First-principles data

Formula	Symmetry	System	Theory	Remark	Result
Ge(100)-2×1 saturated with one SH and one H per dimer (SH groups aligned on one side of the row)	-	band of the torsion of SH bonded to Ge (one mode per cell) at the reacting site after the step S-H* + SiMe3(NMe2) → S-SiMe3* + HNMe2, cell covering 1.3 square nanometres	r2SCAN+rVV10	not checked against measurements; the product may have lower forms	per-cell infrared absorption intensity for light polarized normal to the surface 1.3 km/mol
α-GaN	-	Ru atom occupying a Ga lattice site, charge 0, spin 1/2, about Cs symmetry, nucleus: Ga with 4 N at 1.91 to 1.95 Å, 3.25 Å from the atom with the most spin, mean of 2 alike	HSE	the isotropic part lacks core polarization	gallium-69 contact hyperfine constant 22.1 MHz; axial hyperfine coupling constant b of ⁶⁹Ga (with A∥ = a + 2b) 2.90 MHz
HfSiO4	I41/amd	P on Si's site next to Si on Hf's site, in its lowest form at each charge	r²SCAN	not checked against measurements	(1+/0) CTL above the VBM 4.15 eV; dε(+1/0)/dP, referenced to the VBM 68 meV/GPa; rate of change with pressure of E<sub>C</sub> − E<sub>T</sub> for the (+1/0) level -43 meV/GPa
freestanding (010)-oriented ZrO<sub>2</sub> thin film 6 cation layers thick, cut from the ferroelectric orthorhombic Pca2_1 phase	-	clean (1×2) slab, [001] polar axis	r2SCAN on r2SCAN+rVV10 geometries	not checked against measurements; it may have no barrier to the lower form; only metastable	E<sub>surf</sub> (mean of both faces) 1.8 J/m²; energy with respect to the bulk monoclinic (P21/c) phase 559.0 meV per cation; unsigned vacuum potential jump ΔV<sub>vac</sub> between opposite faces 0.72 eV
4H-SiC	-	Mg atom occupying a Si lattice site, 4H phase, 0 charge state, C_3v configuration	RPBE at r2SCAN's lattice	-	mean bond length d_Mg–C from the defect Mg to its 4 nearest C atoms (96-atom host supercell, 1×1×1 k-mesh) 2.099 Å
amorphous In-Ga-Zn oxide (In:Ga:Zn = 1:4:1)	-	Ga atom (bonded to 4 O at 1.83 to 1.88 Å), defect-free, quenched sample 3	r2SCAN with semicore states	such values missed their lab check; a learned potential made the glass	⁷¹Ga quadrupolar coupling constant C_Q 29.2 MHz
amorphous gallium zinc oxide with an atomic Ga:Zn ratio of 1:2	-	O atom (bonded to 2 Ga and 1 Zn at 1.87 to 2.04 Å), defect-free quenched configuration #3	LAK on r2SCAN geometries	such values missed their lab check; a learned potential made the glass	¹⁷O quadrupolar coupling constant C_Q 4.35 MHz
PbZrO<sub>3</sub>	#55	Au at an interstitial site	r²SCAN	-	closest gold–oxygen distance, charge state +3 2.01 Å; closest gold–oxygen distance, charge state +1 2.06 Å; closest gold–oxygen distance, charge state -1 2.61 Å
ferroelectric orthorhombic HfO<sub>2</sub>	-	complex of a Si atom occupying a Hf lattice site and a Ti atom occupying a Hf lattice site, global-minimum configuration found for each charge state	r²SCAN	not checked against measurements	relaxation volume ΔV<sub>rel</sub> of the -1 charge state, Fermi energy at the valence band edge -4.5 Å^3; trace of the relaxation volume tensor for q = -1, E<sub>F</sub> at the CBM -6.3 Å^3
reaction Hf(CH3)2(Cp)* → Hf(CH3)2* + (Cp)* on Hf/N-terminated HfN(100)	-	-	harmonic transition-state theory on r2SCAN+rVV10//rev-vdW-DF2	the same calculation in rev-vdW-DF2 missed its lab check on barriers; a much lower path may exist; no saddle, and the path may rise further	log10 of the forward rate coefficient in s⁻¹ at 200 °C -8.2; log10 of the forward rate coefficient in s⁻¹ at 300 °C -4.4; log10 of the forward rate coefficient in s⁻¹ at 400 °C -1.7; log10 of the backward rate constant in site⁻¹ s⁻¹ at 300 °C and unit coverages -1.6
a free-standing (101) film of 6 cation layers cut from tetragonal (P42/nmc) ZrO2	-	indexed on a 3.6 × 3.6 × 5.2 Å cell, with 2 H2O taken up on each face, doped with 1 La for Zr and 1 interstitial H per 45 Å² cell, dopants in the middle layers	PBEsol on r2SCAN+rVV10 geometries	not checked against measurements	energy of solution of hexagonal La<sub>2</sub>O<sub>3</sub> with uptake of H<sub>2</sub>O and formation of monoclinic ZrO<sub>2</sub> 0.078 eV per La
extra O atom at an interstitial site near the amorphous HfO<sub>2</sub>/amorphous In<sub>2</sub>O<sub>3</sub> interface	-	in amorphous In<sub>2</sub>O<sub>3</sub>, 5.0 Å away from interface 2, relaxed coordination 2 × In + 1 × O in charge state +2 and 3 × In in charge state -2	HISS	one site in one model; a metastable level in HSE06; includes a wider rearrangement of the stack; the defect moves or rebonds away from this site; not converged with the cell's size; its depth differs with its charge; the same calculation in HSE06 missed its lab check	+1/0 trap level above the valence band edge of amorphous In<sub>2</sub>O<sub>3</sub> 1.09 eV
HfZrO<sub>4</sub>	#7	complex of a La atom occupying a Zr lattice site and a Si atom occupying a Hf lattice site, polar orthorhombic phase, Hf and Zr in alternate (001) planes, charge -1, C1 symmetry, local vibrational mode: the 2nd highest of 3	RPBE at r2SCAN's lattice	its lab check passed, but had no case like this; may lie within the host's longitudinal optical band	harmonic vibrational frequency 805 cm⁻¹
amorphous In-Ga-Zn oxide (In:Ga:Zn = 2:3:1)	-	O atom (bonded to 1 In and 2 Ga; 3.99 Å from the defect) at an O vacancy holding two H (charge +2; as one H on metal and a hydroxyl; the missing O was bonded to 1 In and 2 Ga; nearest metals Ga at 1.9 Å, In at 1.9 Å, Ga at 3.1 Å, Ga at 3.2 Å and Ga at 3.6 Å)	r²SCAN	not checked against measurements; a learned potential made the glass; includes a lasting rearrangement of the glass; without the cell's charged background, about 0.2 eV higher per unit of positive charge; with the core hole its sign may differ	initial-state O 1s core-level shift (CLS) from the mean O binding energy in the defect-free film -0.25 eV; O 1s binding energy shift without final-state effects, relative to the same atom in the absence of the defect -0.44 eV
amorphous gallium zinc oxide with an atomic Ga:Zn ratio of 1:5	-	H atom (neighbours Ga at 1.62 Å (which has 3 O), Zn at 1.90 Å (3 O); nearest O at 2.74 and 2.78 Å) at an O vacancy holding two H (charge +2; as one H on metal and a hydroxyl; the missing O was bonded to 2 Ga and 1 Zn; nearest metals Ga at 1.7 Å, Zn at 2.0 Å, Ga at 2.9 Å, Zn at 3.0 Å and Ga at 3.3 Å)	LAK on r2SCAN geometries	such values missed their lab check, which had only other elements; a learned potential made the glass	C_Q (e²qQ/h) of ²H 0.065 MHz; EFG tensor asymmetry 0.30
α-cristobalite SiO2(101) with 4.9 single silanols per nm²	-	band of the O-H stretch of weakly hydrogen-bonded OH bonded to Si (one mode per cell) at the reacting site before the step O-Hf(C5H5)(NMe2)(OH)* + H2O → O-Hf(C5H5)(OH)2* + HNMe2 (earlier: HfCp(NMe2)3 binds at O-H and loses NMe2 as HNMe2, then H2O replaces the grafted group's NMe2 with OH, releasing HNMe2), 1.6 nm² cell	r2SCAN+rVV10	such values missed their lab check in r2SCAN+rVV10; rough for a hydrogen-bonded group	anharmonicity-corrected wavenumber (Morse model) 3471 cm⁻¹